Calculated properties

amorphous SiO2 with 4.1×10¹⁴ OH/cm², MoCl5 adsorbed on a full inhibitor layer of tris(dimethylamino)(methyl)silane (bound by SiMe(NMe2)3 + H* → SiC5H15N2* + C2H7N; 1.4 per nm²), less one molecule per cell,, A = 1.45 nm² per cell / transition-state theory on optB88-vdW//r2SCAN+rVV10 (remark: not checked against measurements; one patch of a glass that a learned potential made; the slab has a lower form; with estimated vibrations) / Arrhenius parameter Ea of molecular desorption at 400 °C: 1.42 eV / log10 of the first-order rate constant for molecular desorption in s⁻¹ at 250 °C: 4.6 / log10 of the first-order rate constant for molecular desorption in s⁻¹ at 400 °C: 7.7 / log10 of the first-order rate constant for molecular desorption in s⁻¹ at 550 °C: 9.6